Simulation summary

Within r²SCAN molecular dynamics, the recoil ejection of Ag from the surface of bare Ag(100) surface (kick along the outward normal to the Ag atom, which has 8 Ag-Ag bonds to the surface and is outermost, 1.33 nm² cell at 0 K, one trajectory after a recoil of 3.781 eV) is found to have a maximum restoring force F_max on Ag of 1.19 eV/Å, an upward shift of the silver atom where the force is largest of 1.55 angstrom, a polar ejection angle θ as the Ag clears the surface of 0 deg, an E_kin,∥(Ag) on clearing the surface of 0.00 eV, a kinetic energy Ek of the slab as the silver atom comes free of the surface of 0.07 eV and a max. displacement in the slab as the Ag gets clear of 0.21 angstrom.